When BaAg2SnS4 (orthorhombic, I222) is measured, the band gap is 1.77 eV (single crystal). HSE06 hybrid DFT gives BaAg2SnS4 (space group I-42m) a calculated band gap of 1.3 eV.

r2SCAN meta-GGA predicts that MgB2C2 (space group Imm2, no. 44) has a density of 2.47 g/cm³, an energy above competing phases of 53 meV/atom, a cohesive energy of 6.04 eV/atom and a states at Fermi level of 0.01 per eV per atom.